| Formula | Symmetry | System | Functional | Remark | Result |
|---|---|---|---|---|---|
| amorphous Ga-Zn mixed oxide with a molar Ga-to-Zn ratio of 1:1 | - | O atom (bonded to 1 Ga and 2 Zn; 3.72 Å from the defect) at interstitial H (charge +1; as a hydroxyl; nearest metals Ga at 2.4 Å, Ga at 2.5 Å, Zn at 2.8 Å, Zn at 2.8 Å and Ga at 3.0 Å) | r²SCAN | such values missed their lab check; a learned potential made the glass | quadrupole coupling C_Q of ¹⁷O 5.11 MHz; field-gradient asymmetry η 0.34 |
| dissociation of adsorbed CH2C(CH)CH2 into CH2C(C)CH2* and H* on Al-terminated NiAl(100) | - | - | r2SCAN+rVV10//rev-vdW-DF2 | the same calculation in rev-vdW-DF2 missed its lab check; an H atom lies under the surface at this top, so a lower path may exist; a much lower path may exist | activation barrier from the adsorbed reactant 1.87 eV |
| BiSbTe3 | P2/m | substitutional Pd impurity at the Bi site (Pd_Bi), an ordered alloy | r2SCAN+rVV10 | - | Bader charge of the Pd atom (defect charge 0) 0.00 e; Bader charge of the Pd atom (defect charge -1) -0.05 e; Bader charge of the Pd atom (defect charge -3) -0.28 e |
| reactant complex of the gas-phase protolysis ScCp2Cl + CH3OH → Sc(CH3O)CpCl + CpH | - | singlet | PBE0-D3(BJ)//ωB97X-D3(BJ) | not checked against measurements | enthalpy at 298 K relative to the separated reactants -74.9 kJ/mol |